crystal & system & theory & remark & result \\
\hline
SiOCH, modeled as methylated amorphous SiO2 with 2.8 Si-CH3 and 1.4 OH per nm² & reaction O-H* + Ir(MeCp)(chd) → O-Ir(chd)* + MeCpH (Ir(MeCp)(chd) = (1,3-cyclohexadiene)(methylcyclopentadienyl)iridium), 1.45 nm² cell, gas at 10 Pa & transition-state theory on rev-vdW-DF2//r2SCAN+rVV10 & this method missed its lab check on sticking probabilities; one patch of a glass that a learned potential made; the slab may have a lower form & log10 of the net rate per site in s⁻¹ at 150 °C, ignoring competing reactions -11.3; log10 of the net rate per site in s⁻¹ at 250 °C, ignoring competing reactions -8.6; log10 of the net rate per site in s⁻¹ at 350 °C, ignoring competing reactions -7.2; log10 of the net rate per site in s⁻¹ at 450 °C, ignoring competing reactions -6.3 \\
clean W(110) & reaction [C6H6N]* + HfCpCl3 → Cl* + [C6H6N]Hf(C5H5)Cl2* (HfCpCl3 = trichloro(cyclopentadienyl)hafnium) at a full inhibitor layer of aniline (bound by aniline → C6H6N* + ½ H2; 2.7 per nm²), 1.48 nm² cell, gas at 10 Pa & transition-state theory on rev-vdW-DF2//r2SCAN+rVV10 & not checked against measurements; an unconfirmed saddle; the product can fall back, so it assumes a further step that takes 1 s; with estimated vibrations & log10 of the net rate per site in s⁻¹ at 150 °C, ignoring competing reactions -7.2; log10 of the net rate per site in s⁻¹ at 250 °C, ignoring competing reactions -8.6; log10 of the net rate per site in s⁻¹ at 350 °C, ignoring competing reactions -9.6 \\